First-principles data

[B3LYP-D4/C-PCM] the third transition state in the aqueous cleavage of the Si-N bond of Si(OH)2F-NHSiH3 (a cluster model of silicon nitride) by water (helped by H3PO4), 3 further explicit waters, etchant at 1 mol/L, associative path; at this point: H transfer: Si–N(leaving group) distance = 1.867 angstrom, unsigned wavenumber of the imaginary mode = 539 cm⁻¹
[transition-state theory on rev-vdW-DF2//r2SCAN+rVV10] bare Ru(0001), tetrakis(ethylmethylamido)hafnium adsorbed, 1.01 nm² cell (remark: this method missed its lab check on desorption; crowded by its periodic images): Arrhenius activation energy of molecular desorption at 250 °C = 3.10 eV, lg(k_des/s⁻¹), molecular desorption, T = 150 °C = -13.2, lg(k_des/s⁻¹), molecular desorption, T = 250 °C = -6.1, lg(k_des/s⁻¹), molecular desorption, T = 350 °C = -1.3, lg(k_des/s⁻¹), molecular desorption, T = 450 °C = 2.1
[HSE06 hybrid DFT] CuAu-I Ga0.5Al0.5As, substitutional In impurity at the Ga site, ordered alloy, chemical potentials referenced to the elemental phases (remark: not checked against measurements): formation energy for E_F in the middle of the band gap = 0.34 eV, favored charge state for the Fermi level at the gap center = 0.00 e, E_form at the VBM (q = 0) = 0.34 eV
[HSE06 hybrid DFT] wurtzite AlN with Cr on 25% of the cation sites, stress-free, one quasi-random Al36Cr12N48 cell (remark: this method missed its lab check): calculated band gap E_g (counting any defect levels) = 1.34 eV
[r2SCAN + Landauer transport] sigma-3 asymmetric tilt grain boundary (55-7)/(-1-13) with tilt axis [1-10] in fcc Al (remark: this method missed its lab check; a lower structure may exist): Sharvin-corrected specific resistance = 0.267 fΩ m², mean electron reflectance with the (55-7) grain as the incident side = 26.5 %, mean electron reflectance with the (-1-13) grain as the incident side = 28.5 %, Landauer conductance per unit area = 1.031 ×10¹⁵ S/m²
[HSE06 on r2SCAN+rVV10 geometries] wurtzite-type AlN with magnesium substituted on 8.33% and titanium on 8.33% of the cation sites, cell relaxed to zero stress, single Al40Mg4Ti4N48 SQS, lowest-energy polarization inversion path found with no imposed uniformity, 48 f.u.: calculated band gap E_g (at the transition state) = 3.20 eV
[ωB97X-D3(BJ)] gaseous PbF2, name: lead difluoride: Pb–F distance (center to ligand) = 2.039 angstrom, angle F-Pb-F = 96 deg
[HSE06-D3(BJ)//r2SCAN+rVV10] monoclinic ZrO2(-111) with a bridging hydroxyl coverage of 4.5 OH/nm², reaction O-H* + Hf(NMe2)4 → O-Hf(NMe2)3* + HNMe2 (first ligand exchange), surface supercell of 1.33 nm² (remark: not checked against measurements): adsorption energy before reaction (negative if bound) = -3.18 eV, reaction energy after desorption of the gaseous product, relative to the separated reactants = -3.16 eV, ΔE_rxn from the separated reactants to the separated products, at the most favourable site found = -3.50 eV, energy change from separated reactants to products still adsorbed on the surface = -3.71 eV, energy cost of desorbing the gaseous product from the surface = 0.55 eV
[HSE06 hybrid DFT] alpha-quartz silicon dioxide, substitutional Al impurity at the Si site paired with H in an interstitial position, charge +1, spin 1/2, about C1 symmetry, nucleus: Si with 4 O at 1.60 to 1.61 Å, 3.66 Å from the atom with the most spin (remark: HSE06, which gave the structure, may spread the hole too far): spin density integrated over the atom's Voronoi cell = -0.002 electrons, integrated s spin density inside the atomic PAW sphere = -0.001 electrons, l = 1 component of the spin population in the atom's PAW sphere = -0.003 electrons
[r2SCAN meta-GGA] indium-doped AlN, hexagonal BN-like polymorph with planarity enforced, 8.33% cation-site doping, lattice-matched in plane to wurtzite (0001), biaxially strained by +3%, one SQS supercell (Al44In4N48) (remark: the same calculation in HSE06 missed its lab check): calculated band gap E_g (counting any defect levels) = 3.35 eV
[HSE06-D3(BJ)//r2SCAN+rVV10] β-Si3N4(0001) with 6.0 NH2 and 6.0 NH per nm², etch step (*N)2TiF2 + HF(g) → (*N)TiF3 + *NH (HF breaking the Ti-N back bond; once the site has reacted with 1 HF; Ti in place of the reacting Si atom; the site also has a dative bond to *NH2), 1.50 nm² cell (remark: not checked against measurements; other bonds change too): reaction energy from separated reactants to product at the most favorable site found = -1.46 eV
[ωB97M-V//r2SCAN+rVV10] MeOH adsorbed on hydroxylated wurtzite ZnO(10-10), with 3.0 terminal OH, 3.0 bridging OH and 3.0 H2O per nm², undissociated, 0.75 molecules/nm² (remark: not checked against measurements): adsorption energy E_ads (negative = exothermic) = -0.63 eV